Simulation summary

Crystal  Symmetry  Case  Functional  Remark  Result
bismuth indium selenide (BiInSe₃)  #62  (100)-oriented surface, film thickness 4.9 Å  HISS  -  E_vac − E_VBM 6.21 eV
Ga₈P₃As₂Sb₃  #156  neutral Sb_P (site 3 of 3), 48-atom simulation cell, with respect to the elemental phases  DFT-PBEsol  -  formation energy 0.45 eV
intermetallic SrAuAl₆  #123  -  PBEsol+SOC  -  density of states N(E) averaged over approximately EF ± 0.4 eV 0.240 states/eV per atom
wurtzite-derived BeSiN₂  -  (010)-oriented surface, film thickness 14.4 Å  rSCAN  doubtful: it includes the strain energy of another functional's geometry  surface energy σ 2.63 J/m²
scandium niobium germanide (ScNbGe)  #139  (001)-oriented surface, film thickness 7.4 Å  DFT-HSE06  -  calculated Eg 0.00 eV
zirconium palladium antimonide (Zr₂PdSb₃)  #115  Ti_Zr, x_Ti = 25%  DFT-PBEsol  -  density of states N(E) averaged over approximately EF ± 0.4 eV 0.590 states/eV per atom
MnFe2Co3Ni6  P2/m  neutral Fe-on-Co antisite (next to 2 Co, 2 Fe, 2 Mn and 6 Ni), 24-atom cell, from the pure elements  DFT-PBEsol  -  formation energy 0.15 eV
Be₂SiCN₄  #82  -  DFT-HSE06  -  volume 7.2 Å³ per atom
Hf₂S₃Se  #6  ultrathin sheet, 1 layer thick  r²SCAN+D3(BJ)  doubtful: two programs disagree under rVV10  harmonic mean of the directional hole effective masses 0.239 mₑ
lead cadmium tin selenide (PbCdSn₂Se₄)  #12  -  MS-PBEl  -  formation energy per atom -0.39 eV per atom
Pb₈SeSTe₆  #2  -  GFN1-xTB (tight binding)  -  speed of sound (shear waves, polycrystal) 2.301 km s⁻¹; Debye temperature derived from elastic moduli 250.1 K
In4Se3S  -  Sb substituting for Se (site 3 of 3) in a sheet, 1 in 12  DFT-HSE06  doubtful: it includes the strain energy of another functional's geometry  ΔE_sub 2.28 eV